rubidium tetrafluoroborate (space group #62); r²SCAN; root-mean-square displacement of Rb along one axis at 0 K: 0.055 angstrom; root-mean-square displacement of B along one axis at 0 K: 0.065 angstrom; root-mean-square displacement of F along one axis at 0 K: 0.082 angstrom
calcium hydride iodide (space group #129); r²SCAN+rVV10; root-mean-square displacement of Ca along one axis at 0 K: 0.054 angstrom; root-mean-square displacement of H along one axis at 0 K: 0.139 angstrom; root-mean-square displacement of I along one axis at 0 K: 0.044 angstrom
Er2B2O5Cl2 (space group Pbam); r²SCAN; root-mean-square displacement of Er along one axis at 0 K: 0.033 angstrom; root-mean-square displacement of B along one axis at 0 K: 0.055 angstrom; root-mean-square displacement of O along one axis at 0 K: 0.061 angstrom; root-mean-square displacement of Cl along one axis at 0 K: 0.074 angstrom
pyrochlore lanthanum hafnate (space group #227); r²SCAN; root-mean-square displacement of La along one axis at 0 K: 0.035 angstrom; root-mean-square displacement of Hf along one axis at 0 K: 0.027 angstrom; root-mean-square displacement of O along one axis at 0 K: 0.057 angstrom
ThCr2Si2-type SrCo2Si2 (space group I4/mmm); r²SCAN; root-mean-square displacement of Sr along one axis at 0 K: 0.040 angstrom; root-mean-square displacement of Co along one axis at 0 K: 0.039 angstrom; root-mean-square displacement of Si along one axis at 0 K: 0.048 angstrom
sigma-Ta2Al; r²SCAN; root-mean-square displacement of Ta along one axis at 0 K: 0.028 angstrom; root-mean-square displacement of Al along one axis at 0 K: 0.047 angstrom
CoGeTeO6 (space group #163); r²SCAN+U; root-mean-square displacement of Co along one axis at 0 K: 0.042 angstrom; root-mean-square displacement of Ge along one axis at 0 K: 0.034 angstrom; root-mean-square displacement of Te along one axis at 0 K: 0.028 angstrom; root-mean-square displacement of O along one axis at 0 K: 0.051 angstrom
AgMnCr4Se8 (space group F-43m); r²SCAN; root-mean-square displacement of Ag along one axis at 0 K: 0.044 angstrom; root-mean-square displacement of Mn along one axis at 0 K: 0.047 angstrom; root-mean-square displacement of Cr along one axis at 0 K: 0.044 angstrom; root-mean-square displacement of Se along one axis at 0 K: 0.042 angstrom
nickel orthoborate (space group #58); r²SCAN+U; root-mean-square displacement of Ni along one axis at 0 K: 0.039 angstrom; root-mean-square displacement of B along one axis at 0 K: 0.051 angstrom; root-mean-square displacement of O along one axis at 0 K: 0.052 angstrom
Sm3(BO3)S3 (space group #2); r²SCAN; root-mean-square displacement of Sm along one axis at 0 K: 0.033 angstrom; root-mean-square displacement of B along one axis at 0 K: 0.053 angstrom; root-mean-square displacement of O along one axis at 0 K: 0.058 angstrom; root-mean-square displacement of S along one axis at 0 K: 0.050 angstrom
Ca2MgBiSb (space group Cmc21); r²SCAN+rVV10; root-mean-square displacement of Ca along one axis at 0 K: 0.058 angstrom; root-mean-square displacement of Mg along one axis at 0 K: 0.061 angstrom; root-mean-square displacement of Bi along one axis at 0 K: 0.039 angstrom; root-mean-square displacement of Sb along one axis at 0 K: 0.039 angstrom
Sr2SnS3F2 (space group #62); r²SCAN; root-mean-square displacement of Sr along one axis at 0 K: 0.043 angstrom; root-mean-square displacement of Sn along one axis at 0 K: 0.039 angstrom; root-mean-square displacement of S along one axis at 0 K: 0.055 angstrom; root-mean-square displacement of F along one axis at 0 K: 0.064 angstrom
YNiP (space group #194); r²SCAN; root-mean-square displacement of Y along one axis at 0 K: 0.038 angstrom; root-mean-square displacement of Ni along one axis at 0 K: 0.042 angstrom; root-mean-square displacement of P along one axis at 0 K: 0.046 angstrom
AgCuHgGeS4 (space group #82); r²SCAN; root-mean-square displacement of Ag along one axis at 0 K: 0.055 angstrom; root-mean-square displacement of Cu along one axis at 0 K: 0.055 angstrom; root-mean-square displacement of Hg along one axis at 0 K: 0.046 angstrom; root-mean-square displacement of Ge along one axis at 0 K: 0.041 angstrom; root-mean-square displacement of S along one axis at 0 K: 0.052 angstrom
NiMnS4 (space group #12); r²SCAN+rVV10; root-mean-square displacement of Ni along one axis at 0 K: 0.041 angstrom; root-mean-square displacement of Mn along one axis at 0 K: 0.043 angstrom; root-mean-square displacement of S along one axis at 0 K: 0.050 angstrom
Sr3BiP (space group #62); r²SCAN+rVV10; root-mean-square displacement of Sr along one axis at 0 K: 0.049 angstrom; root-mean-square displacement of Bi along one axis at 0 K: 0.041 angstrom; root-mean-square displacement of P along one axis at 0 K: 0.053 angstrom
Cr3C2 (space group Pnma); r²SCAN; root-mean-square displacement of Cr along one axis at 0 K: 0.036 angstrom; root-mean-square displacement of C along one axis at 0 K: 0.054 angstrom
GaSnON (space group #29); r²SCAN+rVV10; root-mean-square displacement of Ga along one axis at 0 K: 0.037 angstrom; root-mean-square displacement of Sn along one axis at 0 K: 0.037 angstrom; root-mean-square displacement of O along one axis at 0 K: 0.058 angstrom; root-mean-square displacement of N along one axis at 0 K: 0.050 angstrom
cobalt sulfarsenide (space group #198); r²SCAN; root-mean-square displacement of Co along one axis at 0 K: 0.035 angstrom; root-mean-square displacement of As along one axis at 0 K: 0.034 angstrom; root-mean-square displacement of S along one axis at 0 K: 0.042 angstrom
BiSbTe3 (space group #160); r²SCAN+rVV10; root-mean-square displacement of Bi along one axis at 0 K: 0.039 angstrom; root-mean-square displacement of Sb along one axis at 0 K: 0.045 angstrom; root-mean-square displacement of Te along one axis at 0 K: 0.042 angstrom
PbMn(SO4)2 (space group #96); r²SCAN+U; root-mean-square displacement of Pb along one axis at 0 K: 0.038 angstrom; root-mean-square displacement of Mn along one axis at 0 K: 0.047 angstrom; root-mean-square displacement of S along one axis at 0 K: 0.044 angstrom; root-mean-square displacement of O along one axis at 0 K: 0.067 angstrom
BaMn(PO4)2 (space group P-3); r²SCAN+U; root-mean-square displacement of Ba along one axis at 0 K: 0.039 angstrom; root-mean-square displacement of Mn along one axis at 0 K: 0.035 angstrom; root-mean-square displacement of P along one axis at 0 K: 0.039 angstrom; root-mean-square displacement of O along one axis at 0 K: 0.057 angstrom
RbMg(CO3)F (space group #189); r²SCAN; root-mean-square displacement of Rb along one axis at 0 K: 0.050 angstrom; root-mean-square displacement of Mg along one axis at 0 K: 0.051 angstrom; root-mean-square displacement of C along one axis at 0 K: 0.053 angstrom; root-mean-square displacement of O along one axis at 0 K: 0.073 angstrom; root-mean-square displacement of F along one axis at 0 K: 0.069 angstrom
Ba2Pt (space group #166); r²SCAN+rVV10; root-mean-square displacement of Ba along one axis at 0 K: 0.045 angstrom; root-mean-square displacement of Pt along one axis at 0 K: 0.042 angstrom